Calculations on a (110)-oriented Zr2AuZn surface (P4/mmm) (slab thickness = 8.7 Å) with MVS yield a theoretical band gap of 0.0 eV.

With PBEsol, we obtain for a (010)-oriented InSn3Bi surface (P21/m) (slab thickness = 8.0 Å) a theoretical band gap of 0.0 eV.

Calculations on a (11-20)-oriented Ga3Al2PSb4 surface (R3m) (slab thickness = 8.5 Å) with HSE06 yield a theoretical band gap of 1.4 eV.

Calculations on Nb2TaW6 (C2/m) with r2SCAN yield a theoretical band gap of 0.0 eV.

With rev-vdW-DF2, we obtain for Ga2SeS (R3m) a theoretical band gap of 1.0 eV.

Calculations on a (110) slab of Ti3W2Zn (film thickness ~9 Å) with HSEsol yield a theoretical band gap of 0.0 eV.

Calculations on a (110) slab of FeSi2 (thickness ≈ 8 Å, Cr substituted for the outermost Fe) with PBEsol+DMFT yield a theoretical band gap of 0.0 eV.

With WC, we obtain for RbSbTe2 (R3m) a theoretical band gap of 0.6 eV.